We ran transition-state theory on rev-vdW-DF2//r2SCAN+rVV10 on the etch step (*CH2)2(*O)SiF + H2O(g) → (*CH2)(*O)SiF(OH) + *CH3 (H2O breaking the Si-C back bond; CH2 in place of two of the site's O neighbours) on α-cristobalite SiO$_{2}$(101) with 4.9 ≡Si-OH per nm² (one OH per surface Si bearing it) (1.63 nm² cell) (remark: r2SCAN+rVV10 missed its lab check on barriers) and found that its log10 of the reaction rate per free site (s⁻¹) from the gas at 1 Torr and 25 °C is -25.5, its log10 of the reaction rate per free site (s⁻¹) from the gas at 1 Torr and 250 °C is -13.9, its log10 of the reaction rate per free site (s⁻¹) from the gas at 1 Torr and 600 °C is -7.5, its log10 of the rate constant (s⁻¹) from the adsorbed state at 25 °C is -23.2, its log10 of the rate constant (s⁻¹) from the adsorbed state at 250 °C is -8.1 and its log10 of the rate constant (s⁻¹) from the adsorbed state at 600 °C is 0.0.

When the reaction PH3(g) → PH2* + H* (dissociative adsorption) at the two atoms of one dimer (bare Si and bare Si) on otherwise Cl-covered Si(001) with a (2×1) reconstruction (2.36 nm² cell) is calculated with transition-state theory on RPBE//r2SCAN+rVV10 (remark: r2SCAN+rVV10 missed its lab check on barriers), the log10 of the reaction rate per free site in s⁻¹ from the gas at 1 Torr and 600 °C is 2.9, the log10 of the reaction rate per free site in s⁻¹ from the gas at 1 Torr and 800 °C is 2.8, the log10 of the reaction rate per free site in s⁻¹ from the gas at 1 Torr and 1000 °C is 2.8, the log10 of the rate constant in s⁻¹ from the adsorbed state at 400 °C is 8.3, the log10 of the rate constant in s⁻¹ from the adsorbed state at 600 °C is 9.3 and the log10 of the rate constant in s⁻¹ from the adsorbed state at 800 °C is 9.9.